Simulation summary

a-InGaZnO (In:Ga:Zn = 1:1:2), In atom (neighbours O at 2.13, 2.16, 2.18, 2.18 and 2.23 Å; nearest metal Zn at 2.92 Å; 2.5 Å from the defect) at an O vacancy (charge +1; the missing O was bonded to 2 In and 2 Zn; nearest metals In at 2.0 Å, Zn at 2.0 Å, In at 2.5 Å, Zn at 2.6 Å and Zn at 3.5 Å) by r²SCAN (remark: not checked against measurements; a learned potential made the glass; this method's Ga and In couplings were 30 to 70% too small in two measured radicals; the isotropic part lacks core polarization; this form is never the stable one in HSE06) -> ¹¹⁵In Fermi contact hyperfine coupling -26.6 MHz, smallest-magnitude principal value of the ¹¹⁵In hyperfine tensor -25.0 MHz, ¹¹⁵In hyperfine coupling tensor principal component (intermediate in magnitude) -27.1 MHz, principal value of A(¹¹⁵In) with the largest magnitude -27.7 MHz
low-density amorphous structure of InGaZnO$_4$ at 4.75 grams per cubic centimetre, In atom (neighbours O at 2.05, 2.07, 2.10, 2.17 and 2.35 Å; nearest metal Zn at 2.91 Å; 4.66 Å from the defect) at interstitial H (charge 0; as H on metal; nearest metals Zn at 1.7 Å, Ga at 2.0 Å, Zn at 3.3 Å, Zn at 3.7 Å and In at 3.7 Å) by HSE06 on r²SCAN geometries (remark: a learned potential made the glass; the structure isn't a minimum in HSE06; this method's Ga and In couplings were 30 to 70% too small in two measured radicals; the isotropic part lacks core polarization; this form is never the stable one in HSE06) -> ¹¹⁵In Fermi contact hyperfine coupling -64.6 MHz, smallest-magnitude principal value of the ¹¹⁵In hyperfine tensor -60.6 MHz, ¹¹⁵In hyperfine coupling tensor principal component (intermediate in magnitude) -65.2 MHz, principal value of A(¹¹⁵In) with the largest magnitude -67.9 MHz
a-InGaZnO (In:Ga:Zn = 5:1:6), In atom (neighbours O at 2.07, 2.15, 2.19, 2.19, 2.20 and 2.48 Å; nearest metal Zn at 2.91 Å; 5.59 Å from the defect) at an O vacancy holding one H (charge 0; as H on metal; the missing O was bonded to 2 In and 2 Zn; nearest metals In at 2.0 Å, Zn at 2.0 Å, In at 2.2 Å, Zn at 2.7 Å and Ga at 3.6 Å) by HSE06 on r²SCAN geometries (remark: not checked against measurements; a learned potential made the glass; this method's Ga and In couplings were 30 to 70% too small in two measured radicals; the isotropic part lacks core polarization; this form is never the stable one in HSE06) -> ¹¹⁵In Fermi contact hyperfine coupling 43.7 MHz, smallest-magnitude principal value of the ¹¹⁵In hyperfine tensor 40.6 MHz, ¹¹⁵In hyperfine coupling tensor principal component (intermediate in magnitude) 40.9 MHz, principal value of A(¹¹⁵In) with the largest magnitude 49.7 MHz
a-InGaZnO (In:Ga:Zn = 3:1:1), In atom (neighbours O at 2.12, 2.18, 2.19, 2.23, 2.25 and 2.30 Å; nearest metal Zn at 3.10 Å; 4.81 Å from the defect) at an O vacancy (charge +1; the missing O was bonded to 1 In and 3 Zn; nearest metals In at 2.1 Å, Zn at 2.2 Å, Zn at 2.5 Å, Zn at 2.7 Å and Zn at 3.3 Å) by r²SCAN (remark: not checked against measurements; a learned potential made the glass; it may ionize in a larger cell; this method's Ga and In couplings were 30 to 70% too small in two measured radicals; the isotropic part lacks core polarization; this form is never the stable one in HSE06) -> ¹¹⁵In Fermi contact hyperfine coupling 185 MHz, smallest-magnitude principal value of the ¹¹⁵In hyperfine tensor 183 MHz, ¹¹⁵In hyperfine coupling tensor principal component (intermediate in magnitude) 183 MHz, principal value of A(¹¹⁵In) with the largest magnitude 188 MHz
a-In-Ga-O (cation ratio In:Ga = 1:1), In atom (neighbours O at 2.09, 2.18, 2.19, 2.21, 2.22 and 2.42 Å; nearest metal Ga at 3.15 Å; 4.11 Å from the defect) at an O vacancy holding one H (charge 0; as H on metal; the missing O was bonded to 2 In and 1 Ga; nearest metals Ga at 1.8 Å, In at 2.3 Å, In at 2.6 Å, In at 3.7 Å and In at 3.7 Å) by LAK on r²SCAN geometries (remark: not checked against measurements; a learned potential made the glass; it may ionize in a larger cell; the isotropic part lacks core polarization; this form is never the stable one in HSE06) -> ¹¹⁵In Fermi contact hyperfine coupling 123 MHz, smallest-magnitude principal value of the ¹¹⁵In hyperfine tensor 121 MHz, ¹¹⁵In hyperfine coupling tensor principal component (intermediate in magnitude) 121 MHz, principal value of A(¹¹⁵In) with the largest magnitude 128 MHz
a-InGaZnO (In:Ga:Zn = 1:3:2), In atom (neighbours O at 2.18, 2.19, 2.20, 2.21, 2.24 and 2.31 Å; nearest metal In at 3.27 Å; 4.57 Å from the defect) at an O vacancy holding two H (charge +1; as one H on metal and a hydroxyl; the missing O was bonded to 2 Ga and 2 Zn; nearest metals Zn at 1.7 Å, Ga at 1.9 Å, Ga at 2.3 Å, Zn at 2.5 Å and Ga at 3.4 Å) by LAK on r²SCAN geometries (remark: not checked against measurements; a learned potential made the glass; it may ionize in a larger cell; the isotropic part lacks core polarization; this form is never the stable one in HSE06) -> ¹¹⁵In Fermi contact hyperfine coupling 245 MHz, smallest-magnitude principal value of the ¹¹⁵In hyperfine tensor 241 MHz, ¹¹⁵In hyperfine coupling tensor principal component (intermediate in magnitude) 242 MHz, principal value of A(¹¹⁵In) with the largest magnitude 252 MHz
a-In-Zn-O (cation ratio In:Zn = 1:2), In atom (neighbours O at 2.12, 2.13, 2.13, 2.15 and 2.16 Å; nearest metal Zn at 2.93 Å; 2.58 Å from the defect) at an O vacancy (charge +1; the missing O was bonded to 2 In and 2 Zn; nearest metals Zn at 2.1 Å, Zn at 2.2 Å, In at 2.3 Å, In at 2.6 Å and Zn at 3.3 Å) by LAK on r²SCAN geometries (remark: not checked against measurements; a learned potential made the glass; it may ionize in a larger cell; the isotropic part lacks core polarization; this form is never the stable one in HSE06) -> ¹¹⁵In Fermi contact hyperfine coupling 53.0 MHz, smallest-magnitude principal value of the ¹¹⁵In hyperfine tensor 51.1 MHz, ¹¹⁵In hyperfine coupling tensor principal component (intermediate in magnitude) 51.7 MHz, principal value of A(¹¹⁵In) with the largest magnitude 56.2 MHz
a-In-Ga-O (cation ratio In:Ga = 3:1), In atom (neighbours O at 2.05, 2.12, 2.13, 2.14 and 2.20 Å; nearest metal In at 3.12 Å; 2.82 Å from the defect) at an O vacancy (charge +1; the missing O was bonded to 3 In; nearest metals In at 2.1 Å, In at 2.3 Å, In at 2.4 Å, In at 2.8 Å and Ga at 3.7 Å) by HSE06 on r²SCAN geometries (remark: not checked against measurements; a learned potential made the glass; it may ionize in a larger cell; this method's Ga and In couplings were 30 to 70% too small in two measured radicals; the isotropic part lacks core polarization; this form is never the stable one in HSE06) -> ¹¹⁵In Fermi contact hyperfine coupling 177 MHz, smallest-magnitude principal value of the ¹¹⁵In hyperfine tensor 173 MHz, ¹¹⁵In hyperfine coupling tensor principal component (intermediate in magnitude) 174 MHz, principal value of A(¹¹⁵In) with the largest magnitude 183 MHz